First-principles data

r2SCAN meta-GGA gives Zr2AgCu (space group #99) (same cell size and shape as Ti2AgCu) an average nearest-neighbour interatomic distance of 2.649 Å and a mean Zr-site bond distance (CN = 14) of 2.946 Å.